Calculations on Fr2Cu3O4 in R-3m with DFT (r2SCAN) (remark: the magnetic order is undecided) yield a largest local moment of 0.57 Bohr magnetons, a saturation magnetisation μ_0M_s of 0.20 T and an energy of the lowest non-ferromagnetic order relative to the ferromagnetic state of 0.0 meV per magnetic atom.
With G0W0@r2SCAN, we obtain for LaYOSe2 in P21/m (start: r²SCAN) a minimum direct band gap E<sub>g</sub> (G0W0 on r2SCAN) of 3.45 eV and a minimum direct gap minus fundamental gap from G0W0 on top of r2SCAN of 0.00 eV.
With r2SCAN fit to orders, Monte Carlo, we obtain for HgRbF<sub>4</sub> in I4<sub>1</sub>/amd (transition: Néel) a Néel temperature from energy mapping of 71 K.
With r2SCAN+rVV10, we obtain for Ba2TbO3I in P4/nmm a bulk modulus B<sub>0</sub> of 45 GPa.
With r2SCAN+D4, we obtain for MoO<sub>4</sub>H<sub>2</sub> in Fmm2 a volume of 11 Å^3/atom.
Calculations on MoTi in Pm-3m with DFT (r2SCAN) yield a volume of 16 Å^3/atom.
With DFT (PBE), we obtain for UAuCsTe<sub>3</sub> in Cmcm a net spin moment of 0.0 Bohr magnetons per atom.
Calculations on CuCo<sub>6</sub>Fe in R-3m with DFT (r2SCAN) yield a volume of 11 Å^3/atom.
Calculations on zirconium nitride iodide (ZrNI) in P4/nmm with r2SCAN+D3 yield a net spin moment of 0.0 Bohr magnetons per atom.
Calculations on scheelite-type PbWO4 in I41/a with hybrid DFT (HSE06) yield a formation energy from the elements of -1.9 eV atom⁻¹. Experimentally, it has a formation enthalpy of -268.1 kcal/mol (stolzite).
Calculations on TcRuI<sub>4</sub>Cl<sub>2</sub> in C2/m with r2SCAN+rVV10 yield a largest local moment of 1.82 Bohr magnetons, a saturation magnetisation μ_0M_s of 0.00 T and an energy of the lowest non-ferromagnetic order relative to the ferromagnetic state of -31 meV per magnetic atom.
Calculations on Pb<sub>2</sub>LiCs in Fd-3m with DFT (PBE) yield a mass density of 5.65 g/cm3, a decomposition energy ΔE<sub>d</sub> (compound minus competing phases) of 35 meV per atom, an atomisation energy per atom of 2.29 eV atom⁻¹ and a density of states at the Fermi level of 0.16 per eV per atom.
With DFT (r2SCAN), we obtain for Mn<sub>3</sub>Li<sub>5</sub>N<sub>4</sub> in P-42m a net spin moment of 0.0 Bohr magnetons per atom.
With LAK, we obtain for Li5Zn2P3 in Imm2 a formation energy from the elements of -0.7 eV atom⁻¹.
Calculations on FeNa<sub>3</sub>O<sub>2</sub> in Fmmm with DFT (r2SCAN) yield a theoretical min. direct gap of 0.69 eV.
Calculations on AuLu<sub>2</sub> in Pnma with DFT (r2SCAN) yield a mass density of 12.51 g/cm3, a decomposition energy ΔE<sub>d</sub> (compound minus competing phases) of -86 meV per atom, an atomisation energy per atom of 4.74 eV atom⁻¹ and a density of states at the Fermi level of 0.53 per eV per atom.